{"compound": "hexagonal Si3N4(0001) deposited on 1L GaSe", "method": "r2SCAN+rVV10", "remark": "this method missed its lab check", "out-of-plane static dielectric constant of the film": 7.78}
{"compound": "SrF2(110) deposited on TiAl(110)", "method": "r2SCAN+rVV10", "remark": "this method missed its lab check", "out-of-plane static dielectric constant of the film": 6.44}
{"compound": "BaZrO3(100) deposited on TiC(100)", "method": "r2SCAN+rVV10", "remark": "it rests on a soft mode; this method missed its lab check", "out-of-plane static dielectric constant of the film": 49.0}
{"compound": "MgF2(100) deposited on Ag(100)", "method": "r2SCAN+rVV10", "remark": "this method missed its lab check", "out-of-plane static dielectric constant of the film": 5.38}
{"compound": "Pbca HfO2(010) on P42/mnm MoO2(100), which rearranged", "method": "r2SCAN+rVV10", "remark": "this method missed its lab check", "out-of-plane static dielectric constant of the film": 22.6}
{"compound": "triclinic HfZrO4(001) deposited on Nb(100)", "method": "r2SCAN+rVV10", "remark": "this method missed its lab check", "out-of-plane static dielectric constant of the film": 15.4}
{"compound": "Fd-3m MgAl2O4(100) on Fm-3m Pt(100)", "method": "r2SCAN+rVV10", "remark": "this method missed its lab check", "out-of-plane static dielectric constant of the film": 7.96}
{"compound": "P41212 SiO2(101) on P63/mmc Co(0001)", "method": "r2SCAN+rVV10", "remark": "this method missed its lab check", "out-of-plane static dielectric constant of the film": 4.05}
{"compound": "cubic LaAlO3(110) deposited on TiAl(110)", "method": "r2SCAN+rVV10", "remark": "this method missed its lab check", "out-of-plane static dielectric constant of the film": 29.9}
{"compound": "Pnma SrHfO3(010) on Fm-3m Rh(100)", "method": "r2SCAN+rVV10", "remark": "this method missed its lab check", "out-of-plane static dielectric constant of the film": 28.6}
{"compound": "P42/mnm MgF2(100) on P63/mmc Ti(10-10)", "method": "r2SCAN+rVV10", "remark": "this method missed its lab check", "out-of-plane static dielectric constant of the film": 5.37}
{"compound": "trigonal GeO2(10-10) deposited on Mo2N(101)", "method": "r2SCAN+rVV10", "remark": "this method missed its lab check", "out-of-plane static dielectric constant of the film": 6.46}
{"compound": "Si2N2O(010) deposited on Nb(100)", "method": "r2SCAN+rVV10", "remark": "this method missed its lab check", "out-of-plane static dielectric constant of the film": 6.13}
{"compound": "rhombohedral Ga2O3(0001) deposited on Au(111)", "method": "r2SCAN+rVV10", "remark": "this method missed its lab check", "out-of-plane static dielectric constant of the film": 17.8}
{"compound": "monoclinic HfZrO4(102) deposited on Ag(111)", "method": "r2SCAN+rVV10", "remark": "this method missed its lab check", "out-of-plane static dielectric constant of the film": 21.2}
{"compound": "SiO2(001) (P4_12_12) deposited on Mo(100)", "method": "r2SCAN+rVV10", "remark": "this method missed its lab check", "out-of-plane static dielectric constant of the film": 3.86}